Si2CN4 (Aea2), -1% biaxial strain in the (001) plane by GFN1-xTB (tight binding) => average volume per atom 14.2 Å^3/atom
MoSn3S8 (R-3m), -3.6% biaxial strain in the (11-20) plane by DFT-PBE => average volume per atom 22.9 Å^3/atom
ordered Cd0.5Zn0.5Te (P3m1) by DFT (LDA) => average volume per atom 30.4 Å^3/atom
NbTi3O8 (C222), -0.5% biaxial strain in the (001) plane by DFT-PBE => average volume per atom 12.1 Å^3/atom
Hf4IrNi (F-43m) by DFT-PBE => average volume per atom 18.8 Å^3/atom
Pb2TiSnO6 (I4mm), -1.5% biaxial strain in the (001) plane by MACE-MPA-0 (machine-learned potential) (remark: doubtful: it relaxed to a cell whose proportions differ from the given one's by over 8%) => average volume per atom 15.0 Å^3/atom
Ba4Ti3O10 (Cmce), ε_[010] = +2.4%, uniaxial by DFT-PBEsol => average volume per atom 13.8 Å^3/atom
La2Ag4TlCd (P4/mmm) by DFT-PBEsol => average volume per atom 22.6 Å^3/atom
TaWS2Se2 (P3m1), P = 6 GPa by PBE+D3(BJ) => average volume per atom 17.7 Å^3/atom
CoGe (Pnma) by RPBE => average volume per atom 13.6 Å^3/atom
Na6CTe (P-6m2) by PET-MAD-S 1.6 (machine-learned potential) => average volume per atom 25.0 Å^3/atom
Ce2SnS5 (Pbam), biaxially strained by -0.5% in the (100) plane by DFT (LDA) => average volume per atom 20.1 Å^3/atom